First-principles data

According to r2SCAN+rVV10, hydroxylated β-Ga2O3(010) (5.8 terminal + 5.8 bridging OH per nm²) with adsorbed BF3 (molecularly adsorbed at 0.73 per nm²) (remark: a bond of the surface opens) has a shortest B_ads–O_surf bond distance of 1.45 Å, a min. d(H···F), H-bond with surface O-H as the donor of 1.53 Å and a maximum change in B–F bond length upon adsorption of 0.124 Å.